Calculated properties

Crystal & Symmetry & Method & Result \\
\hline
ScAuGe (scandium gold germanide) & P6_3mc, #186 & r2SCAN & shortest Au–Ge distance 2.60 angstrom; shortest Sc–Au distance 2.84 angstrom \\
Zr-Pt-In compound ZrPt2In7 & I4/mmm, #139 & r2SCAN & shortest Pt–In distance 2.72 angstrom; minimum In–In interatomic distance 3.14 angstrom; shortest Zr–In distance 3.16 angstrom \\
NaCdSb (sodium cadmium antimonide) & Pnma, #62 & r2SCAN+rVV10 & shortest Cd–Sb distance 2.88 angstrom; shortest Na–Sb distance 3.19 angstrom \\
Y5AgAu4 & P4/mmm & r2SCAN & shortest Y–Au distance 3.07 angstrom; shortest Y–Ag distance 3.15 angstrom \\
La-Rh-Ir-Al compound LaRh2IrAl4 & R-3m, #166 & r2SCAN & shortest Ir–Al distance 2.49 angstrom; shortest Rh–Al distance 2.53 angstrom; shortest La–Al distance 3.20 angstrom \\
ErMoC2 (erbium molybdenum carbide) & Pnma, #62 & r2SCAN & shortest Mo–C distance 2.01 angstrom; shortest Er–C distance 2.43 angstrom \\
C6H18N2O10Te2V2 & P2_1/c, #14 & r2SCAN+U+rVV10 & shortest N–H distance 1.03 angstrom; shortest H–C distance 1.09 angstrom; shortest V–O distance 1.63 angstrom; shortest H–O distance 1.79 angstrom; shortest O–Te distance 1.90 angstrom \\
Pu(IO3)4 & P42/n & r2SCAN+rVV10 & shortest I–O distance 1.80 angstrom; shortest Pu–O distance 2.32 angstrom \\
Ag2Zr(SeO3)2F2 & Cmce & r2SCAN & shortest Se–O distance 1.68 angstrom; shortest Zr–O distance 2.14 angstrom; shortest Zr–F distance 2.18 angstrom; shortest Ag–O distance 2.35 angstrom \\
SrLaAuS3 (strontium lanthanum gold sulfide) & Cmcm, #63 & r2SCAN & shortest Au–S distance 2.49 angstrom; shortest La–S distance 2.92 angstrom; shortest Sr–S distance 3.00 angstrom \\
Hf2CP & R-3m, #166 & r2SCAN & shortest Hf–C distance 2.35 angstrom; shortest Hf–P distance 2.61 angstrom \\
AuZn7 & Fm-3m & r2SCAN & shortest Au–Zn distance 2.74 angstrom; minimum Zn–Zn interatomic distance 2.74 angstrom \\